Computed values

GGA-PBEsol predicts that barium lead titanium oxide (Ba2PbTiO6) (Fm-3m) has an average electron effective mass of 0.37 m₀.
GGA-PBEsol predicts that Tl2MgBr2Cl2 (I4/mmm) has an average electron effective mass of 0.44 m₀.
GGA-PBEsol gives Na2MgZrSeS3 (C2/m) (C2/m-type order, 50% pairs of dissimilar atoms) an average electron effective mass of 0.53 m₀.
LDA predicts that Li5PTe (P4/mmm) (fixed Li5PSe cell) has an average electron effective mass of 0.45 m₀.
r²SCAN gives ordered Sc0.375Ga0.25Al0.375N (Cmm2) an average electron effective mass of 0.48 m₀.
GGA-PBEsol predicts that ordered Rb1.5Li0.5AgBi (Pm) has an average electron effective mass of 0.22 m₀.
r²SCAN+D3(BJ)-ATM gives C6H12Se2 (P-1) (at 0.5 GPa) an average electron effective mass of 2.48 m₀.
AM05 predicts that lithium tantalum oxide (LiTaO3) (Cmmm) has an average electron effective mass of 0.48 m₀.
LDA gives C16H12O2Se9 (P-1) (remark: doubtful) an average electron effective mass of 6.31 m₀.
GGA-PBEsol predicts that LiNO3 (R-3c) (+1.5% uniaxial strain along [1-100]) (remark: doubtful) has an average electron effective mass of 3.91 m₀.
r²SCAN gives LiAg2PSe4 (I-4) an average electron effective mass of 0.21 m₀.
r²SCAN gives La4Cu4O4SSe3 (P4mm) (under uniaxial strain of +1.6% in the [110] direction) an average electron effective mass of 0.55 m₀.
r²SCAN predicts that Li3NbS2Se2 (Cmm2) ((100) plane strained biaxially by +0.8%) has an average electron effective mass of 1.80 m₀.
SOGGA predicts that ordered SnTe0.125Se0.875 (Cm) has an average electron effective mass of 0.21 m₀.
GGA-PBEsol gives Yb2H3Br (P-3m1) an average electron effective mass of 0.40 m₀.
r²SCAN predicts that Cd3Zn3Se5Te (P3m1) (-0.8% biaxial strain in the (0001) plane) has an average electron effective mass of 0.11 m₀.
r²SCAN+D3(BJ) predicts that C24H16S2 (P21/c) (under 2 GPa) has an average electron effective mass of 2.06 m₀.
GGA-PBEsol gives YSc2Ga3N6 (Cm) (on the lattice of YSc2In3N6) (remark: doubtful: a control may not isolate what it is meant to, or may not be quite as described) an average electron effective mass of 0.20 m₀.
rSCAN predicts that Ca3OTe2 (P-3m1) has an average electron effective mass of 0.42 m₀.
optB88-vdW gives WMo3S6Se2 (Imm2) (at 1 GPa) an average electron effective mass of 0.65 m₀.
OFR2 gives C6H18N8O6Te2 (P-1) an average electron effective mass of 2.73 m₀.
GGA-PBEsol gives 6H hexagonal perovskite Ba3SrTa2O9 ((0001) plane strained biaxially by +0.8%) an average electron effective mass of 1.26 m₀.
HSE06 predicts that CsScCdCl6 (P312) (remark: doubtful) has an average electron effective mass of 1.31 m₀.
MS2 predicts that ordered Al0.75Ga0.25O (C2) ((001) plane strained biaxially by -1%) (remark: doubtful) has an average electron effective mass of 0.90 m₀.
BLYP gives KCN (R3m) (under 5 GPa) an average electron effective mass of 0.88 m₀.
HSE06+D3 predicts that C14H12N2Se4 (P-1) (under 2 GPa) has an average electron effective mass of 0.89 m₀.
LDA predicts that C5H4P2O3Te2 (P-1) has an average electron effective mass of 1.31 m₀.
GGA-PBEsol gives hexagonal K3Bi (P63/mmc) (at 4 GPa) an average electron effective mass of 0.10 m₀.
TASK gives rubidium rhenium oxide (Rb3ReO4) (Imm2) (remark: doubtful) an average electron effective mass of 3.51 m₀.
HSE06+D3(BJ) predicts that C6H8Tl2O4 (P-1) has an average electron effective mass of 0.81 m₀.
r²SCAN gives gold tantalum bromide (AuTaBr6) (R-3) an average electron effective mass of 0.80 m₀.
r²SCAN+D3(BJ) gives C2N4O4S3 (C2/c) (at 1.5 GPa) an average electron effective mass of 2.66 m₀.